DFT results

| Formula | Symmetry | System | Functional | Minimum O-Al distance [Å] |
|---|---|---|---|---|
| Al2Cu | I4/mcm | pair of substitutional manganese (replacing copper) and interstitial oxygen atoms, θ phase, supercell of 96 sites, pair separation 3.84 Å, 1 common host neighbour, O coordinated by 4 Al | DFT-r2SCAN | 1.91 |